DFT (r2SCAN) run on orthorhombic La₃Si₄ (lanthanum silicide) in #63 finished: reflectance at a wavelength of 450 nm = 54 %, reflectance at a wavelength of 550 nm = 54 %, reflectance at a wavelength of 633 nm = 55 %, reflectance at a wavelength of 650 nm = 56 %
r2SCAN+rVV10 run on monoclinic Ta₂PdSe₇ (tantalum palladium selenide) in #12 finished: mean atoms-in-molecules (AIM) charge on Pd = 0.13 e, mean atoms-in-molecules (AIM) charge on Ta = 1.85 e, mean atoms-in-molecules (AIM) charge on Se = -0.55 e
r2SCAN+rVV10 run on Hg3PaSe2Br6 in C2/m finished: m_e* at 7° from the (100) plane normal = 11 m0
r2SCAN+rVV10 run on monoclinic FrCuAu₂S₂ (francium copper gold sulfide) in #12 finished: calculated bandgap = 1.4 eV
r2SCAN+U run on monoclinic RbAgPuCl₅ (rubidium silver plutonium chloride) in #15 finished: enthalpy of formation = -1.9 eV/atom
DFT (r2SCAN) run on hexagonal Mg₃Rh intermetallic in #185 finished: mean Bader basin volume V_Bader of Mg = 7.4 Å^3, mean Bader basin volume V_Bader of Rh = 51.5 Å^3
r2SCAN+U+rVV10 run on SrVI4 in C2/m finished: in-plane hole effective mass m*_h,∥ = 3.2 m0, hole density-of-states effective mass = 3.1 m0, N_V (300 K) = 1.4e+20 cm^-3, energy separation to the next valence band of the same spin = 0.04 eV, absolute energy difference between the majority- and minority-spin VBMs = 0.53 eV
r2SCAN+rVV10 run on monoclinic CsKGeSe₂S in #12 finished: ΔE(VB1–VB2) = 0.11 eV